a Ge dangling bond (backed by two Ge and one O) near the interface of GeO2 on Ge(001), 0.8 Å into the Ge from interface 1 by r2SCAN meta-GGA (remark: one site in one model; shallow levels aren't counted) → stable charge state at the Ge VBM 0.00 e, stable charge state at the Ge CBM -1 e